DFT results

Formula & Space group & Case & Functional & Remark & E_surf [J/m^2] \\
\hline
ruthenium monoboride (RuB) & Immm & (100) facet, 8.7 Å film & GAM & doubtful: it includes the strain energy of another functional's geometry & 2.63 \\
hafnium selenide (Hf2Se3) & P2_1/m & (110) facet, 12.7 Å film & r2SCAN meta-GGA & doubtful: the cell's symmetry or starting geometry may have kept it from a lower structure & 1.32 \\
barium strontium scandium oxide (BaSr2Sc2O6) & I4/mmm & (101) facet, 8.0 Å film & HSEsol & doubtful: it includes the strain energy of another functional's geometry & 0.75 \\
germanium disulfide (GeS2) & Fdd2 & (010) facet, 15.0 Å film & optPBE-vdW & doubtful: it includes the strain energy of another functional's geometry & 0.35 \\
Se1 Te2 Y3 (110) & I4/mmm & 8.9 Å film & GGA-PBEsol & - & 0.48 \\
Cs1 H1 O7 S2 (001) & P-1 & 8.6 Å film & GGA-PBEsol & - & 0.12 \\
Ru-Ni compound RuNi4 & I4/m & (110) facet, 11.9 Å film & HSE06 hybrid DFT & doubtful: it includes the strain energy of another functional's geometry & 2.55 \\
La-Pd-Cu-Sn compound LaPdCuSn2 & P2_1/m & (010) facet, 8.9 Å film & r2SCAN+SOC & doubtful: it includes the strain energy of another functional's geometry & 1.05 \\
plutonium sesquioxide (Pu2O3) & P-3m1 & (10-11) facet, 8.5 Å film & vdW-DF2 & doubtful: it includes the strain energy of another functional's geometry & 0.87 \\
trinickel phosphide (Ni3P) & Cmcm & (001) facet, 6.6 Å film & r2SCAN meta-GGA & - & 2.11 \\
sodium cadmium phosphide (NaCd4P3) & R-3m & (11-20) facet, 8.6 Å film & PBEsol+D3(BJ) & doubtful: it includes the strain energy of another functional's geometry & 0.94 \\
Co-Pt-Zn compound CoPtZn2 & Fm-3m & (110) facet, 6.2 Å film & HSE03 & doubtful: it includes the strain energy of another functional's geometry & 0.26 \\
Mg-Y-Ir-Pt compound Mg3Y3IrPt2 & P-62m & (10-10) facet, 6.3 Å film & DFT-LDA & doubtful: it includes the strain energy of another functional's geometry & 1.55 \\
Sc5NiAg4 & P4/mmm & (110) surface, 9.3 Å film & PET-OMat-S (machine-learned potential) & - & 1.01 \\
B1 Rb1 S2 (10-10) & R-3c & 7.6 Å film & r2SCAN meta-GGA & - & 0.28 \\
lead mercury selenide (PbHg4Se5) & Imm2 & (100) facet, 4.4 Å film & HSE06 hybrid DFT & - & 0.11 \\